Computed values

Zn₄YAl in P6/mmm / AM05 / V/N: 17.0 Å³/atom